formula  space group  case  method  remark  result
Cd3HgSe2Te2  P3m1  -  Stillinger-Weber (force field)  -  atomic volume 30.7 Å³ per atom
Zr2GeSiO8  R3m  -  rigid-ion Morse (force field)  -  atomic volume 25.5 Å³ per atom
Mg3Zn5O8  P3m1  +3% axial strain in the [1-100] direction  DFT-PBEsol  -  mean transverse strain ε_trans -1.120 %
MoP  Fm-3m  -  revTPSS  -  N(E) within ~0.2 eV of EF 1.177 states/eV per atom; Fermi velocity averaged over the Fermi surface 3.964 10⁵ m/s
Al2AsSb  R3m  -1% uniaxial strain along [11-20]  DFT-r2SCAN  -  lowest Γ-point phonon frequency excluding acoustic modes (imaginary reported as negative) 64.14 cm⁻¹
Mg3SbBi  P3m1  under biaxial strain of +1.6% in the (0001) plane  DFT-r2SCAN  -  lowest Γ-point phonon frequency excluding acoustic modes (imaginary reported as negative) 64.52 cm⁻¹
RbN2  I4/mmm  -  DFT-PBEsol  -  mass density 3.006 g cm⁻³; nearest-neighbor distance averaged over all atoms 1.726 Å; unit-cell parameter a 4.283 Å; lattice parameter c 6.836 Å; avg. NN distance at the Rb site (10 neighbors) 3.034 Å
MgZrTiO5  Amm2  -  CHGNet 0.3.0 (machine-learned potential)  -  atomic volume 12.8 Å³ per atom
Ge2PBr  -  sheet, in-plane εxx = εyy = -1%  PET-OMAD-S (machine-learned potential)  without LO-TO splitting  top zone-centre optical mode 370 cm⁻¹
AuMn2TiO4  Pmmm  -  DFT (LDA)  -  N(E) within ~0.2 eV of EF 0.225 states/eV per atom; spin polarization near the Fermi level -60.88 %; max. atomic spin moment ms 3.866 μB
Al3In2As3Sb2  Cm  -  DFT-PBEsol  -  unit-cell parameter a 14.15 Å; unit-cell edge length b 4.272 Å; lattice parameter c 10.43 Å; mass density 4.715 g cm⁻³; nearest-neighbor distance averaged over all atoms 2.543 Å; conventional unit-cell parameter β 119.5 deg
Hf2ZrNbN4  P2/m  under biaxial strain of +2.4% in the (001) plane  DFT-PBE  -  atomic volume 11.9 Å³ per atom
Y3Si6N11  P4bm  under biaxial strain of +1.5% in the (001) plane  DFT-r2SCAN  -  atomic volume 12.2 Å³ per atom
Fe2Co2PtNi  P4mm  under biaxial strain of +3.6% in the (001) plane  DFT-PBEsol  -  total magnetic moment per atom 1.66 μ_B/atom
MgSn2ZnO4  I4mm  -  PBE+D3(BJ)  -  atomic volume 17.0 Å³ per atom
InAlS3  P63/mmc  -  DFT-PBEsol  -  atomic volume 20.4 Å³ per atom